Simulation summary

ωB97M-V//ωB97X-D3(BJ) gives the pre-reaction complex of the gas-phase ligand exchange MoO₂Br₂ + Zn(C₂H₅)₂ → MoO₂(C₂H₅)Br + Zn(C₂H₅)Br (spin multiplicity 1) (remark: not checked against measurements) a ΔH_298 with respect to the isolated reactants of -22.0 kJ mol⁻¹.
rev-vdW-DF2 gives SiH(NMe2)3 adsorbed on Ru(0001), with a quarter layer of O in hcp hollows (2×2) (coverage 0.99 per nm², reacted: split into SiC6H18N3 (on O) and H (on Ru), 1 Si-H bond opened) (remark: not checked against measurements; other products may be lower) a reactive adsorption energy relative to the gas-phase molecule (negative = exothermic) of -2.61 eV.
transition-state theory on r²SCAN+rVV10 predicts that tricarbonyl(1,3-cyclohexadiene)ruthenium adsorbed on a-HfO₂ (6.7 OH/nm²) (at a gas pressure of 10 Pa, in a 1.19 nm² simulation cell) (remark: not checked against measurements; one patch of a glass that a learned potential made) has a log10(equilibrium coverage) of the molecularly adsorbed species at 250 °C, as a fraction of sites and with reactions neglected of -4.7.
r²SCAN-D4/SMD//B3LYP-D4 predicts that HF-induced splitting of In(OH)₂(H₂O)-NHIn(OH)₂(H₂O) (InN model cluster) at its In–N bond with H₃O⁺ as co-reactant under aqueous conditions (reactants plus 3 explicit H2O, preformed etchant complex conc. 1 M, incoming group attaches to the metal first) (remark: this method missed its lab check; the change with temperature is unreliable; the metal has fewer neighbors than in many solids, so may react far more easily than its film; the metal may hold too few waters; ωB97M-V's barriers on metals are below measured ones; forms with a further bridge, which can be much lower, were left out) has a per-bond log10 TST rate (rate in s⁻¹) for 1 M preassociated etchant at T = 80 °C of 3.0.
HSE06 (relaxed in HSE06) predicts that N_O in amorphous In-Ga oxide (In:Ga = 3:1) (O site originally coordinated by Ga (1.85 Å) and three In (2.17, 2.31 and 2.32 Å)) (remark: a learned potential made the glass; not checked against measurements, and a related check on crystals missed; the RPA puts such levels lower in energy; one site in one model; includes a lasting rearrangement of the glass) has a (+/-) level's depth below the conduction band minimum of 0.68 eV.
RPBE//rev-vdW-DF2 predicts that the reaction CHC(CF3)O* → CC(CF3)O* + H* on Rh(211) has an activation energy from the adsorbed reactant of 0.36 eV.
detailed balance with unit sticking on r²SCAN+rVV10//rev-vdW-DF2 gives adsorbed CH₃F on Si-terminated tetragonal WSi₂(112) (remark: the same calculation in rev-vdW-DF2 missed its lab check on binding energies) a log₁₀ of the desorption rate coefficient in s⁻¹ at 200 °C of 12.0, a log₁₀ of the desorption rate coefficient in s⁻¹ at 300 °C of 12.2 and a log₁₀ of the desorption rate coefficient in s⁻¹ at 400 °C of 12.3.
optB88-vdW//r²SCAN+rVV10 gives pentanenitrile adsorbed on Cu(111) (clean surface) (supercell area of 0.88 nm²) (remark: not checked against measurements) an adsorption energy for molecular (undissociated) adsorption, negative if favorable of -0.80 eV.
ωB97M-V/SMD//B3LYP-D4 gives the aqueous cleavage of the Si-O bond of Si(OH)2-O in the ring Si(OH)2O(Si(OH)2O) (a cluster model of strained SiO2) by acid hydrolysis with H3O⁺ (3 additional explicit water molecules, 1 M etchant, associative mechanism) (remark: this method missed its lab check; the vibrations don't confirm a saddle; probably too high, as the hydronium must stay beside the bond) a Gibbs free energy barrier at 25 °C (largest rise from the reactants or any preceding minimum) of 44.8 kJ mol⁻¹, a log₁₀(k_TST/s⁻¹) per bond (25 °C, [etchant] = 1 M) of 4.9 and a log10 of the bimolecular Eyring rate constant per bond (L mol⁻¹ s⁻¹, 25 °C, dilute limit) of 4.9.
HSE06 hybrid DFT predicts that a hafnium vacancy in hafnon (hafnium silicate) (net spin moment: 0 μB for charge 0, 1 μB for charge -1) (remark: a lower electronic state was found; one charge is never the lowest (negative U); one vibration describes it poorly; such values missed their lab check) has a Huang–Rhys factor S for relaxation in charge state 0 from the geometry of charge state -1 of 29, an effective phonon frequency ħΩ for charge state 0 in the 0/-1 configuration coordinate diagram of 97 meV, a Huang–Rhys factor S for relaxation in charge state -1 from the geometry of charge state 0 of 150 and an effective phonon frequency ħΩ for charge state -1 in the 0/-1 configuration coordinate diagram of 30 meV.
r2SCAN meta-GGA gives a silicon self-interstitial in dinickel silicide (Pnma, #62) (remark: not checked against measurements; its lowest form is Si on Ni's site plus Ni interstitial) an a-axis migration volume of 2.0 Å^3, a Vineyard prefactor for migration along a of 11 THz and a modulus of the transition state's imaginary vibrational frequency for the jump along the a axis of 1.9 THz.
DFT (PBEsol) predicts that carbon (Fd3̄m, #227) ([111] tensile deformation with full transverse and shear relaxation) (remark: the same calculation in r2SCAN missed its lab check) has a theoretical tensile strength, taken at the first true-stress peak of 88.6 GPa.
RPBE at r²SCAN's lattice gives B on Si's site next to Se on Si's site in diamond cubic Si (Fd-3m) (charge +1, C3v symmetry, local vibrational mode: the only one, 2-fold degenerate) a harmonic vibrational frequency (64-site supercell) of 650 1/cm.
HSE06+rVV10 on r²SCAN+rVV10 geometries gives lone Ag atom on a substrate-free h-BN monolayer with a four-atom hole left by taking out one N and its three nearest neighbours (adsorption geometry, 68-atom sheet under periodic boundary conditions) a HOMO energy referenced to vacuum at the atom-bearing face of -6.49 eV and an E_LUMO − E_vac (atom side) of -4.98 eV.
DFT (PBEsol) predicts that the vacancy paired with silver on a lattice site in alpha-titanium (in the energetically most favorable arrangement on its migration route) (remark: a rival form or path lies close; this method missed its lab check) has a relaxation volume ΔV_rel of -7.3 Å^3.
LAK on r²SCAN geometries gives 4H-SiC (P63mc) at a substitutional B doping level of 7.6×10²⁰/cm³ (1.56% of Si lattice sites) (periodic supercell, dopant charge state q = 0, h site next to 4 C, undoped r2SCAN cell parameters, site point group 3m, SOC not included) (remark: not checked against measurements; another form is close in energy, and other methods may prefer it) a penetration of the Fermi level into the valence band of 0.130 eV and a conduction band edge energy measured from the Fermi level of 3.098 eV.
rev-vdW-DF2 gives Al(CH₃)₂ClI(a) → Al(CH₃)ClI(a) + CH₃(a) at the Al-terminated Al₃Ti(110) surface (remark: this method puts whole depositions too far uphill) a reaction energy E_rxn, non-interacting separate adsorbates of -0.32 eV.
r2SCAN meta-GGA gives a suspended (0001)-oriented film, 0.71 nm in thickness, of tungsten carbide (P6̄m2, #187) (conduction along [11̄00] at 300 K, 5 layers of atoms, each face ending in tungsten) (remark: not checked against measurements) a ballistic electrical conductance per unit width with a rigid -0.2 eV shift of the Fermi level of 5.50 G₀/nm, a ballistic electrical conductance per unit width with a rigid -0.1 eV shift of the Fermi level of 5.00 G₀/nm, a ballistic electrical conductance per unit width with a rigid +0.1 eV shift of the Fermi level of 4.17 G₀/nm and a ballistic electrical conductance per unit width with a rigid +0.2 eV shift of the Fermi level of 3.63 G₀/nm.
r²SCAN + Boltzmann transport with electron-phonon scattering gives FeSi-type PtGa (remark: this method missed its lab check) a phonon-limited electrical resistivity at 295 K of 27.5 uOhm cm and a phonon-limited electron mean free path at 295 K, calculated as ρλ divided by the phonon-limited resistivity of 9.48 nm.
DD-r²SCAN gives an indium vacancy in bixbyite indium oxide (Ia3̄, #206) (6-coordinate In site, mean In–O bond length 2.19 Å, spin-only moments 3 μB (charge +2) and 2 μB (charge +1)) (remark: the same atoms are lower as another defect; the spin is unsure; such values missed their lab check) a vertical optical emission energy, conduction band to defect, charge +2 before capture of 1.21 eV and a vertical photoionisation energy for electron release from charge state +1 of 3.44 eV.
HSE06 hybrid DFT predicts that polar o-Hf₀.₅Zr₀.₅O₂ with 6.25% of the cations replaced by Cd and 3.12% of the O sites left vacant as compensation (at zero stress, single quasirandom Hf₁₅Zr₁₅Cd₂O₆₂ supercell without domain walls, tensor axes: 1 long axis, 3 along P (P = 0 in fluorite)) (remark: not checked against measurements) has a piezoelectric coefficient e33 of -0.95 C m⁻², a piezoelectric coefficient e31 of -1.38 C m⁻², a piezoelectric coefficient e32 of -1.42 C m⁻², a piezoelectric coefficient e15 of -0.19 C m⁻² and a piezoelectric coefficient e24 of 0.49 C m⁻².
r²SCAN+rVV10 on rev-vdW-DF2 geometries predicts that an ordered monolayer of the thiol C6H6S (R-SH → RS* + ½ H2, R = phenyl) on adsorbate-free Ta(110) surface (2-molecule cell, 4.35 molecules/nm²) (remark: this kind of calculation missed its lab check; such changes were mostly too negative) has a ΔΦ of -2.29 eV.
dielectric-dependent range-separated hybrid r²SCAN gives substitutional CO on the S site in a freestanding 2H-MoS₂ monolayer (remark: such values missed their lab check) a (+/0) level relative to the valence band maximum of 0.23 eV, a donor ionization energy (+/0) of 2.52 eV, a Fermi-level position of the +1/0 charge-state transition, with the vacuum level as zero of -6.43 eV, an acceptor ionization energy (0/-) of 1.71 eV, a (0/-) level's depth below the conduction band minimum of 1.04 eV and a Fermi-level position of the 0/-1 charge-state transition, with the vacuum level as zero of -4.95 eV.
B2GP-PLYP-D3(BJ)//ωB97X-D3(BJ) gives dissociative electron attachment to gas-phase CrO₂(NH₂)₂ forming NH₂⁻ and CrO₂(NH₂) (remark: not checked against measurements; the double hybrid and the other functionals disagree; a structure keeps a stray imaginary mode; spin-contaminated) a minimum energy thermochemically required for the reaction at 0 K of 4.26 eV.